First-principles data

WMoV<sub>2</sub>O<sub>10</sub> (P-4) / r2SCAN meta-GGA (remark: doubtful: it includes the strain energy of another functional's geometry) / mixing energy relative to VMoO<sub>5</sub> and VWO<sub>5</sub> in the P4/n structure 3.125 meV per atom